DFT results

FeInTeO6 (P4_2nm)
functional: r²SCAN+U
field gradient Vzz (Fe): 1.69 ×10²¹ V/m²
field gradient's asymmetry (Fe): 0.25
field gradient Vzz (In): 5.55 ×10²¹ V/m²
field gradient's asymmetry (In): 0.01
quadrupole coupling size (In): 104 MHz
highest NQR line (In): 17.3 MHz

NaSr2Cd2Sb3 (Pnma)
functional: r²SCAN+rVV10
field gradient Vzz (Na): 0.67 ×10²¹ V/m²
field gradient's asymmetry (Na): 0.16
quadrupole coupling size (Na): 1.68 MHz
highest NQR line (Na): 0.846 MHz